First-principles data

formula	case	method	remark	energy gained by binding 2 separate interstitial F atoms from 5.4 Å into a-InGa3Zn2O8 (positive if bound), EF at the top of the a-InGa3Zn2O8 valence band [eV]
an O vacancy with added 2 F near the interface of amorphous HfO2 on amorphous InGa3Zn2O8	6.3 Å into the amorphous InGa3Zn2O8 from interface 1	r²SCAN	one site in one model; a nearby site is lower; a lower state of another sort isn't counted; a lower structure may be missing; not checked against measurements	3.27